DFT results

Mn/Ag(100), single adatom at a close-packed step
functional: r²SCAN+rVV10
distance to the nearest Ag atom (at the step's foot): 2.70 Å
Bader charge (at the step's foot): 0.63 e
magnitude of its Hirshfeld spin moment (at the step's foot): 4.83 μB